Computed values

KBiSe2 in R-3m by r2SCAN, of the electrons alone -> optical index n 2.855, Δn 0.918
InTa2S4 in P3m1 by r2SCAN+rVV10 -> V/N 20.2 Å3/atom
Na2Ni3S4 in Fddd by DFT-HSE06 -> calculated E_g 1.84 eV
CsInBi in P4/nmm by r2SCAN+rVV10 -> V/N 41.9 Å3/atom